compound  symmetry  case  theory  remark  result
V₂Mo₃  R3̄m, #166  -  PBEsol  -  mean density of states in a window of roughly ±0.2 eV centred on E_F 0.612 states/eV per atom
Hf2PdN  Cmcm  +2% uniaxial strain along [100]  PBEsol  -  mean density of states in a window of roughly ±0.2 eV centred on E_F 0.636 states/eV per atom; total energy per atom referenced to zero strain 3.919 meV/atom; longitudinal stress in uniaxial tension (+) or compression (−) 4.209 GPa
Ti3IrCu2Al3  P-62m  at 12 GPa  PBEsol  -  mean density of states in a window of roughly ±0.2 eV centred on E_F 0.777 states/eV per atom
Ti₃Fe₂Pd  P4/mmm, #123  under biaxial strain of +1% in the (001) plane  r2SCAN  -  mean density of states in a window of roughly ±0.2 eV centred on E_F 0.614 states/eV per atom; total energy per atom referenced to zero strain 2.151 meV/atom; mean in-plane stress (negative in compression) 2.670 GPa
ordered Hf₁.₅Zr₀.₅C  Pm, #6  +2% [010] uniaxial strain  PBEsol  -  mean density of states in a window of roughly ±0.2 eV centred on E_F 0.543 states/eV per atom; total energy per atom referenced to zero strain 4.896 meV/atom; longitudinal stress in uniaxial tension (+) or compression (−) 4.872 GPa
MgGeBi₂  P4/mmm, #123  with the lattice vectors of MgSnBi₂  r2SCAN  doubtful  mean density of states in a window of roughly ±0.2 eV centred on E_F 0.499 states/eV per atom; average electron speed at the Fermi level 9.231 10⁵ m/s
Pd₂Pt₃Ni₂  I4mm, #107  -  PBEsol  -  mean density of states in a window of roughly ±0.2 eV centred on E_F 1.714 states/eV per atom; spin polarization near the Fermi level -23.57 %; highest spin magnetic moment among all atomic sites 0.733 Bohr magnetons
CrMnPt₆  P4/mmm, #123  -  TPSS  -  mean density of states in a window of roughly ±0.2 eV centred on E_F 1.024 states/eV per atom; spin polarization near the Fermi level 42.24 %; highest spin magnetic moment among all atomic sites 3.808 Bohr magnetons
TiIr₂Ga  I4/mmm, #139  -3% [001] uniaxial strain  LDA  -  mean density of states in a window of roughly ±0.2 eV centred on E_F 0.261 states/eV per atom; average electron speed at the Fermi level 6.576 10⁵ m/s
Nb₂Ni₂Zn₃  C2/m, #12  -  r2SCAN  -  mean density of states in a window of roughly ±0.2 eV centred on E_F 0.628 states/eV per atom
PtGa  R3̄m, #166  -  r2SCAN  -  mean density of states in a window of roughly ±0.2 eV centred on E_F 0.326 states/eV per atom; average electron speed at the Fermi level 9.231 10⁵ m/s
CuIr₇  Fm3̄m, #225  -  OFR2  -  mean density of states in a window of roughly ±0.2 eV centred on E_F 1.366 states/eV per atom
UCo₂  Fd3̄m, #227  -  PBEsol+SOC  -  mean density of states in a window of roughly ±0.2 eV centred on E_F 1.627 states/eV per atom; highest spin magnetic moment among all atomic sites 0.656 Bohr magnetons; max. abs. orbital moment on a single atom 0.321 Bohr magnetons
TaSe₂  R3̄m, #166  ε_biax = +1.6% in the (0001) plane, all other strains zero  optB88-vdW  -  mean density of states in a window of roughly ±0.2 eV centred on E_F 0.619 states/eV per atom; average electron speed at the Fermi level 4.382 10⁵ m/s
NiAuAl₄  P3m1, #156  -  r2SCAN  doubtful  mean density of states in a window of roughly ±0.2 eV centred on E_F 0.326 states/eV per atom
TiW₃C₂N₂  P3m1, #156  -  r2SCAN  -  mean density of states in a window of roughly ±0.2 eV centred on E_F 0.288 states/eV per atom; spin polarization near the Fermi level -10.12 %; highest spin magnetic moment among all atomic sites 0.481 Bohr magnetons
RuSnPb  Ima2, #46  -  HSE06  -  mean density of states in a window of roughly ±0.2 eV centred on E_F 0.507 states/eV per atom
LiCa₂RuO₆  I4/m, #87  +1.6% [110] uniaxial strain  PBEsol+SOC  -  mean density of states in a window of roughly ±0.2 eV centred on E_F 0.457 states/eV per atom; highest spin magnetic moment among all atomic sites 0.434 Bohr magnetons; max. abs. orbital moment on a single atom 0.073 Bohr magnetons
Nb₃B₄  Immm, #71  +3.6% [100] uniaxial strain  PBEsol  -  mean density of states in a window of roughly ±0.2 eV centred on E_F 0.289 states/eV per atom; total energy per atom referenced to zero strain 19.70 meV/atom; longitudinal stress in uniaxial tension (+) or compression (−) 16.88 GPa
AlCu₅  P2/m, #10  -  LDA  -  mean density of states in a window of roughly ±0.2 eV centred on E_F 0.286 states/eV per atom
CoPb  C2/m, #12  with the lattice vectors of CoSn  PBEsol  -  mean density of states in a window of roughly ±0.2 eV centred on E_F 0.769 states/eV per atom
V₇Rh  I4/mmm, #139  -  r2SCAN  -  mean density of states in a window of roughly ±0.2 eV centred on E_F 0.863 states/eV per atom
PrAgAl₃  I4mm, #107  -  HSE06  -  mean density of states in a window of roughly ±0.2 eV centred on E_F 0.228 states/eV per atom; spin polarization near the Fermi level -3.55 %; highest spin magnetic moment among all atomic sites 2.034 Bohr magnetons
Mn₂CoS₂O₄  Cm, #8  -0.8% [010] uniaxial strain  rev-vdW-DF2  -  mean density of states in a window of roughly ±0.2 eV centred on E_F 0.380 states/eV per atom; spin polarization near the Fermi level 70.12 %; highest spin magnetic moment among all atomic sites 2.752 Bohr magnetons
TiMo₂S₆  P3̄1m, #162  -  r2SCAN+rVV10  -  mean density of states in a window of roughly ±0.2 eV centred on E_F 0.472 states/eV per atom
Mg5Sc3  I4/mmm  -  HSE06  -  mean density of states in a window of roughly ±0.2 eV centred on E_F 0.669 states/eV per atom
Mg2N  R-3m  -  LDA  -  mean density of states in a window of roughly ±0.2 eV centred on E_F 0.285 states/eV per atom; average electron speed at the Fermi level 5.471 10⁵ m/s
rutile-type RuO₂  -  under biaxial strain of +0.5% in the (110) plane  SCAN  -  mean density of states in a window of roughly ±0.2 eV centred on E_F 0.487 states/eV per atom
BaNi₃Si  P4/nmm, #129  -  r2SCAN+rVV10  -  mean density of states in a window of roughly ±0.2 eV centred on E_F 0.703 states/eV per atom
ZrScNi₇  Cm, #8  -  PBEsol  -  mean density of states in a window of roughly ±0.2 eV centred on E_F 0.886 states/eV per atom
Ir₄AgCu  Amm2, #38  +2.4% [010] uniaxial strain  r2SCAN+SOC  -  mean density of states in a window of roughly ±0.2 eV centred on E_F 1.154 states/eV per atom
Au2AgCu2Sn2  C2/m  -  r2SCAN  doubtful  mean density of states in a window of roughly ±0.2 eV centred on E_F 0.306 states/eV per atom